DFT results

- rhombohedral Ni2Ba3O6 (R-3c, rhombohedral): r²SCAN+U (remark: the magnetic order is undecided) net moment 0.2 μB/atom
- triclinic WPtO4 (P-1, triclinic): r²SCAN+U net moment 0.0 μB/atom
- HgZn3Se4 (P-43m): r²SCAN+rVV10 net moment 0.0 μB/atom
- PtGaSi (Cmce): r2SCAN net moment 0.0 μB/atom
- tetragonal In3Mg2Li3 (P-4m2, tetragonal): r2SCAN net moment 0.0 μB/atom
- tetragonal Bi2ZnCdLi2 (P-4m2, tetragonal): r²SCAN+rVV10 net moment 0.0 μB/atom
- cubic Al3GaP4 (P-43m, cubic): HSE06 net moment 0.0 μB/atom
- tetragonal GaHg2CuTe4 (I-4, tetragonal): r²SCAN+rVV10 net moment 0.0 μB/atom
- m-ZrO2: r²SCAN+rVV10 net moment 0.0 μB/atom
- rhombohedral Al4Au3Pd (R3, rhombohedral): r2SCAN net moment 0.0 μB/atom
- rhombohedral Al2Sr3O6 (R-3c, rhombohedral): HSE06 net moment 0.0 μB/atom
- tetragonal MnLa2BaSeS4 (I4/mcm, tetragonal): r2SCAN net moment 0.0 μB/atom
- monoclinic SbB3O6 (C2, monoclinic): r2SCAN net moment 0.0 μB/atom
- rhombohedral CsSiI3 (R3m, rhombohedral): r²SCAN+rVV10 net moment 0.0 μB/atom
- Cu2In3Sn (Fmm2): PBEsol net moment 0.0 μB/atom
- tetragonal IrBa2H5 (P4/nmm, tetragonal): r2SCAN net moment 0.0 μB/atom
- monoclinic ScAc4Y5La2O18 (P2_1/c, monoclinic): r2SCAN net moment 0.0 μB/atom
- rhombohedral Ta6C5 (R-3m, rhombohedral): r²SCAN+D4 net moment 0.0 μB/atom
- triclinic CrMg3Na6Si2O12 (P1, triclinic): r²SCAN+U (remark: the magnetic order is undecided) net moment 0.1 μB/atom
- Sr2HfZrN4 (R-3m): HSE06 net moment 0.0 μB/atom
- hexagonal V6Ca10O25 (P-6, hexagonal): r²SCAN+U net moment 0.0 μB/atom
- Sc2TeS (P63/mmc): r2SCAN net moment 0.0 μB/atom
- tetragonal MgLiCs3Se2I2 (I-4m2, tetragonal): r²SCAN+rVV10 net moment 0.0 μB/atom
- orthorhombic FeSb2 (Pnnm, orthorhombic): r2SCAN net moment 0.0 μB/atom